Compound & System & Method & Remark & ΔE‡ relative to the separated reactants [eV] & E_TS − E_IS, with the adsorbed state as initial state (IS) [eV] & E_TS(inhibited) − E_TS(uninhibited), each at its best site [eV] & Reaction energy to the adsorbed products, relative to the separated reactants [eV] & Reaction energy between isolated reactants and isolated products [eV] \\
\hline
amorphous SiO2 with 4.1 OH per nm² & reaction O-H* + HfCpCl3 → O-Hf(C5H5)Cl2* + HCl (HfCpCl3 = trichloro(cyclopentadienyl)hafnium) at a full inhibitor layer of (dimethylamino)trimethylsilane (bound by SiMe3(NMe2) + H* → SiC3H9* + C2H7N; 2.8 per nm²), 1.45 nm² cell & HSE06-D3(BJ)//r2SCAN+rVV10 & not checked against measurements; one patch of a glass that a learned potential made; the slab has a lower form & 1.60 & 2.26 & 2.10 & 1.20 & 0.94 \\